Computed values

Q: What does r²SCAN give for the 189Os Mössbauer parameters of Li₄GdOsO₆ (C2, #5)?
A: The Mössbauer quadrupole coupling of osmium is -1.97 mm/s, the V_zz(Os) is -2.76 ×10²¹ V/m² and the EFG asymmetry parameter η at the Os site is 0.88.

Q: What does r²SCAN give for the 189Os Mössbauer parameters of Ac₅Os₂O₁₂ (C2/m, #12)?
A: The Mössbauer quadrupole coupling of osmium is -30.38 mm/s, the V_zz(Os) is -42.7 ×10²¹ V/m² and the EFG asymmetry parameter η at the Os site is 0.81.

Q: What does r2SCAN+rVV10 give for the 189Os Mössbauer spectrum of Cs3OsN3 (P63/m)?
A: The Mössbauer quadrupole coupling of osmium is 45.40 mm/s, the V_zz(Os) is 63.7 ×10²¹ V/m² and the EFG asymmetry parameter η at the Os site is 0.00.

Q: What does r²SCAN give for the 189Os Mössbauer spectrum of BaCrOsO6 (P312)?
A: The Mössbauer quadrupole coupling of osmium is -16.19 mm/s, the V_zz(Os) is -22.7 ×10²¹ V/m² and the EFG asymmetry parameter η at the Os site is 0.00.

Q: What does r²SCAN give for the 189Os Mössbauer parameters of OsAsSe (P2₁/c, #14)?
A: The Mössbauer quadrupole coupling of osmium is -11.05 mm/s, the V_zz(Os) is -15.5 ×10²¹ V/m² and the EFG asymmetry parameter η at the Os site is 0.18.

Q: What does r²SCAN give for the 189Os Mössbauer spectrum of Eu2Os2Si2B (C2/m)?
A: The Mössbauer quadrupole coupling of osmium is 5.76 mm/s, the V_zz(Os) is 8.09 ×10²¹ V/m² and the EFG asymmetry parameter η at the Os site is 0.47.

Task: estimate the r2SCAN+rVV10 result for the 189Os Mössbauer parameters of OsC₆N₄H₈Cl₄ (P1̄, #2).
Answer: Mössbauer quadrupole coupling of osmium 34.60 mm/s, V_zz(Os) 48.6 ×10²¹ V/m² and EFG asymmetry parameter η at the Os site 0.74

Task: estimate the r²SCAN result for the 189Os Mössbauer parameters of RaCuOsO₅ (C2/c, #15).
Answer: Mössbauer quadrupole coupling of osmium -7.53 mm/s, V_zz(Os) -10.6 ×10²¹ V/m² and EFG asymmetry parameter η at the Os site 0.66

Q: What does r²SCAN give for the 189Os Mössbauer parameters of K₂SrOsO₆ (I4/m, #87)?
A: The Mössbauer quadrupole coupling of osmium is 0.85 mm/s, the V_zz(Os) is 1.19 ×10²¹ V/m² and the EFG asymmetry parameter η at the Os site is 0.00.

Q: What does r²SCAN give for the 189Os Mössbauer spectrum of Sr6ZnOs2O12 (C2/m)?
A: The Mössbauer quadrupole coupling of osmium is 1.95 mm/s, the V_zz(Os) is 2.74 ×10²¹ V/m² and the EFG asymmetry parameter η at the Os site is 0.30.

Task: estimate the r²SCAN result for the 189Os Mössbauer parameters of Pa₂Os₃Si (R3̄m, #166).
Answer: Mössbauer quadrupole coupling of osmium 18.70 mm/s, V_zz(Os) 26.3 ×10²¹ V/m² and EFG asymmetry parameter η at the Os site 0.48

Task: estimate the r²SCAN result for the 189Os Mössbauer parameters of Tb₂OsB₆ (Pbam, #55).
Answer: Mössbauer quadrupole coupling of osmium 3.94 mm/s, V_zz(Os) 5.53 ×10²¹ V/m² and EFG asymmetry parameter η at the Os site 0.98

Task: estimate the r2SCAN+rVV10 result for the 189Os Mössbauer spectrum of KOsONBr5 (P-1).
Answer: Mössbauer quadrupole coupling of osmium -22.18 mm/s, V_zz(Os) -31.1 ×10²¹ V/m² and EFG asymmetry parameter η at the Os site 0.02

Task: estimate the r²SCAN result for the 189Os Mössbauer parameters of cubic Laves phase ThOs₂.
Answer: Mössbauer quadrupole coupling of osmium -19.05 mm/s, V_zz(Os) -26.7 ×10²¹ V/m² and EFG asymmetry parameter η at the Os site 0.00

Q: What does r2SCAN+rVV10 give for the 121Sb Mössbauer parameters of Sb₂SiTe₄ (R3̄m, #166)?
A: The Mössbauer quadrupole coupling of antimony is -0.44 mm/s, the V_zz(Sb) is 1.01 ×10²¹ V/m² and the EFG asymmetry parameter η at the Sb site is 0.00.

Task: estimate the r²SCAN result for the 189Os Mössbauer spectrum of AcMgOsO6 (P312).
Answer: Mössbauer quadrupole coupling of osmium -21.16 mm/s, V_zz(Os) -29.7 ×10²¹ V/m² and EFG asymmetry parameter η at the Os site 0.00